First-principles data

crystal, space group, method, remark, highest phonon wavenumber at q = 0 (without LO–TO splitting) [cm⁻¹]
Sr2Ni4GeSi, P-3m1, PBEsol, without LO-TO splitting, 354
Cs4RuO4, I4/m, PBEsol, not the ground state; without LO-TO splitting, 668
Cd₄ZnSeTe₄, R3m, SevenNet-0 (machine-learned potential), without LO-TO splitting, 165
Cs₂HgSnTe₄, I4̄2m, PBEsol, without LO-TO splitting, 184
ZrBi, P4/nmm, PBEsol, without LO-TO splitting, 186
CaNi₂Cu₄, I4/mmm, MACE-MPA-0 (machine-learned potential), without LO-TO splitting, 243
Pd₆Ag₂B, Fm3̄m, PET-OMat-S (machine-learned potential), without LO-TO splitting, 524
CdGa₂GeO₆, C2/c, MACE-MPA-0+D3(BJ) (machine-learned potential), without LO-TO splitting, 763
CoNi₃Cu₄, R3m, EAM (force field), without LO-TO splitting, 304
Ag₃Zn₃Al, P6₃/m, PBEsol, without LO-TO splitting, 247
In₅NP₂Sb₂, R3m, PET-OMat-S (machine-learned potential), without LO-TO splitting, 478
TiPdAu, I4mm, PBEsol, without LO-TO splitting, 218